Simulation summary

* TiNbAu8 [No. 83]: WC density of states within about 0.4 eV of the Fermi level 0.767 states/eV per atom, spin polarisation near the Fermi level 18.41 %, largest spin moment on one atom 0.415 μB
* AuAg2 [Fddd], Pd substituting for Au, 1 in 8: DFT-r2SCAN density of states within about 0.4 eV of the Fermi level 0.288 states/eV per atom
* SnPt4Se10 [No. 164]: HSE12s density of states within about 0.4 eV of the Fermi level 0.092 states/eV per atom
* V6CrOs3Ru2 [No. 71]: DFT-r2SCAN density of states within about 0.4 eV of the Fermi level 1.056 states/eV per atom, shear modulus (Hill average) 127.8 GPa, Young's modulus (Hill average) 333.9 GPa, energy of mixing from V6CrRu5 and V6CrOs5 in the Immm structure -12.44 meV/atom, Poisson's ratio (Hill average) 0.307, longitudinal speed of sound in a polycrystal 6.226 km/s
* Y2Co4GaGe3 [P-4m2], Si substituting for Ga, 1 in 4: DFT-PBEsol density of states within about 0.4 eV of the Fermi level 0.771 states/eV per atom
* Hf4Bi2SbAs [No. 164], silicon on the arsenic site, 1 in 4: DFT-r2SCAN density of states within about 0.4 eV of the Fermi level 0.346 states/eV per atom
* IrInO4 [No. 13]: AM05 density of states within about 0.4 eV of the Fermi level 0.719 states/eV per atom
* Ti8CN3 [P-4m2], S substituting for N (site 1 of 2), 1 in 6: optPBE-vdW density of states within about 0.4 eV of the Fermi level 0.581 states/eV per atom
* YAlSn2 [P4/mmm], neutral Al interstitial, 32-atom cell: DFT-PBEsol density of states within about 0.4 eV of the Fermi level 0.418 states/eV per atom
* RbInPo [No. 11]: DFT-PBEsol density of states within about 0.4 eV of the Fermi level 0.093 states/eV per atom
* Pt8Ag [I4/mmm], neutral Pt vacancy (next to 2 Ag and 8 Pt), 27-atom cell: DFT-r2SCAN density of states within about 0.4 eV of the Fermi level 0.991 states/eV per atom
* Fe3N2 [No. 62]: DFT-HSE06 density of states within about 0.4 eV of the Fermi level 0.301 states/eV per atom, spin polarisation near the Fermi level -18.10 %, largest spin moment on one atom 3.286 μB
* AgCu5P [No. 123], neutral copper-site vacancy (12-fold site), 28-atom cell: DFT-r2SCAN density of states within about 0.4 eV of the Fermi level 0.349 states/eV per atom
* HfZr2TaN4 [P3m1], neutral Zr vacancy (site 1 of 2), 32-atom cell: r2SCAN+SOC density of states within about 0.4 eV of the Fermi level 0.221 states/eV per atom
* MoNi2Si3 [R3m]: HSE12 density of states within about 0.4 eV of the Fermi level 0.286 states/eV per atom
* Sc3Hf2NbN6 [C2/m]: DFT (LDA) density of states within about 0.4 eV of the Fermi level 0.296 states/eV per atom